According to r2SCAN+rVV10, a neutral V_B center (site 1 of 3) in hP12-WB2 (supercell size: 48 atoms, chemical potential limit: B-rich) (remark: doubtful: it includes the strain energy of another functional's geometry) has a formation enthalpy of 2.72 eV. At the PET-OMAD-S (machine-learned potential) level, an Al_Si center in Ti3C2Si (space group P6_3/mmc, #194) (substituted fraction x = 1/8) shows an energy of substitution of 0.55 eV. According to PBEsol, a (001) film of SrSi2 (≈8 Å thick, Si → Ge substitution at the outermost Si sites) has a mean nearest-neighbour (NN) spacing of 2.652 angstrom, a vertical height h between the lowest and highest atoms of 7.256 angstrom and a minimum distance d_min from a substitution site to any atom in the rest of the slab of 2.438 angstrom. According to r²SCAN, a neutral V_Zr center in HfZr2TiO8 (space group I-42m, #121) (24-atom simulation cell) has a total spin magnetic moment of the cell of 3.999 Bohr magnetons and a maximum local spin moment of 0.652 Bohr magnetons.